DFT results

We ran r²SCAN on Pb substituting for Al in Ti4AlN3 [P63/mmc] (25% Pb) and found that its length of lattice vector a is 3.003 Å, its cell length c is 23.50 Å, its avg. dopant–NN distance (12 neighbors) is 3.006 Å and its relative variation of the volume per atom is 1.961 %. When Cr replacing Si in A15 Nb3Si [Pm-3n] (1 out of 8) is calculated with r²SCAN, the length of lattice vector a is 5.098 Å, the avg. dopant–NN distance (12 neighbors) is 2.850 Å and the relative variation of the volume per atom is -0.024 %. We ran r²SCAN on Li replacing Pd in tetragonal BaPdGa6 [P4/mmm] (1 out of 4) and found that its length of lattice vector a is 4.503 Å, its cell length c is 8.011 Å, its avg. dopant–NN distance (8 neighbors) is 2.628 Å and its relative variation of the volume per atom is 0.577 %. We ran r²SCAN on Pd3AgTe [P21/m] and found that its length of lattice vector a is 4.923 Å, its unit cell dimension b is 4.776 Å, its cell length c is 7.566 Å, its mass per unit volume is 10.73 g/cm3, its average distance from each atom to its closest neighbor is 2.721 Å and its conventional-cell β is 105.3 degrees.